Computed values

Within PBEsol, CoNiCuSn2 (P3m1, #156) (remark: without LO-TO splitting) is found to have a highest zone-center phonon frequency of 272 cm-1.

Within PBEsol, Pd3SnSe5 (R3, #146) is found to have a density of states within about 0.2 eV of the Fermi level of 0.386 states/eV per atom, a shear modulus (Hill average) of 24.79 GPa, a Young's modulus (Hill average) of 66.97 GPa, an elastic constant C11 of 109.3 GPa, an elastic constant C12 of 59.82 GPa and an elastic constant C13 of 60.17 GPa.

Within r²SCAN, NaBC (P-6m2, #187) is found to have a lowest optical phonon at the zone centre (negative if imaginary) of 229.9 cm⁻¹.

GaBNAs (P-6m2, #187) (biaxial ε_∥ = -3%, (0001) plane) was studied in HSE06+D3, where its calculated smallest direct gap equals 0.595 eV, its energy relative to the unstrained cell equals 55.32 meV/atom and its mean in-plane stress, positive in tension equals -18.98 GPa.